Simulation summary

According to ωB97M-V//ωB97X-D3(BJ), the gas-phase dissociation CrO2H(NMe2)⁻ → CrO2(NMe2)⁻ + H (remark: not checked against measurements; unsure, as CCSD(T) disagrees; the double hybrid and the other functionals disagree) has a dissociation energy at 0 K of 2.30 eV.
At the ωB97M-V//ωB97X-D3(BJ) level, the gas-phase dissociation CrO2(OiPr)2⁻ → CrO(OiPr)2⁻ + O (remark: not checked against measurements; the double hybrid and the other functionals disagree) shows a dissociation energy at 0 K of 5.09 eV.
According to ωB97M-V//ωB97X-D3(BJ), the gas-phase dissociation Si(allyl)(OMe)3⁺ → Si(allyl)(OMe)2⁺ (rearranged) + OCH3 (remark: not checked against measurements) has a dissociation energy at 0 K of 2.77 eV.
At the ωB97M-V//ωB97X-D3(BJ) level, the gas-phase dissociation Si(OMe)3(acac)⁻ → Si(OMe)2(acac)⁻ (rearranged) + OCH3 (acac: acetylacetonato) (remark: not checked against measurements) shows a dissociation energy at 0 K of 3.32 eV.
At the ωB97M-V//ωB97X-D3(BJ) level, the gas-phase dissociation SbMe2(NEt2)⁺ → SbMe2⁺ + NEt2 (remark: not checked against measurements) shows a dissociation energy at 0 K of 2.55 eV.
At the ωB97M-V//ωB97X-D3(BJ) level, the gas-phase dissociation V(NtBu)Cl3⁻ → V(NtBu)Cl2⁻ + Cl (remark: not checked against measurements; the double hybrid and the other functionals disagree) shows a dissociation energy at 0 K of 3.92 eV.
According to ωB97M-V//ωB97X-D3(BJ), the gas-phase dissociation Sc(tBu)Cl2⁺ (rearranged) → Sc(tBu)Cl + Cl⁺ (remark: not checked against measurements) has a dissociation energy at 0 K of 10.70 eV.
At the ωB97M-V//ωB97X-D3(BJ) level, the gas-phase dissociation AlMe2(iPr-amd)⁺ → AlMe(iPr-amd)⁺ + CH3 (iPr-amd: N,N'-diisopropylacetamidinato) (remark: not checked against measurements) shows a dissociation energy at 0 K of 0.92 eV.